HISS predicts that a Fe_Ir center in Mo2Ir3Rh3 (No. 187) (1 in 9) has a mean density of states in a window of roughly ±0.4 eV centred on EF of 0.472 states/eV per atom, a degree of spin polarisation around EF of -7.92 %, a cell spin magnetic moment of 0.140 μ_B and a largest local magnetic moment (spin contribution) of 3.333 μ_B.